r²SCAN run on TaMoAs2 (space group P-6m2), (10-13) surface finished: E_surf = 1.78 J/m²
r²SCAN run on Sc3GeB (space group Pm-3m), (210) surface finished: E_surf = 1.61 J/m²
r²SCAN run on Al4Ru4Co4MnSc3(110) slab (space group P-43m) finished: E_surf = 2.06 J/m²
r²SCAN run on Ta3TiSr4O12(110) slab (space group Im-3m) finished: E_surf = 1.42 J/m²
r2SCAN+rVV10 run on Bi2Pb3Te6(102) slab (space group Fddd) finished: E_surf = 0.37 J/m²
r2SCAN+rVV10 run on GaIn15Zn4O4N16(1-10) slab (space group P1) finished: E_surf = 1.52 J/m²
r²SCAN run on calcium pyrotantalate(111) slab (space group Fd-3m) (remark: may be polar) finished: E_surf = 2.23 J/m²
r²SCAN run on hexagonal GaYO3(21-30) slab (space group P63cm) finished: E_surf = 1.02 J/m²